{"formula": "Al2SiSe", "sg": "#166", "xc": "HSEsol+SOC", "calculated band gap Eg [eV]": 0.00}
{"formula": "NaScAg2Cl6", "sg": "R3", "case": "at 3 GPa", "xc": "DD-r2SCANH", "calculated band gap Eg [eV]": 5.65}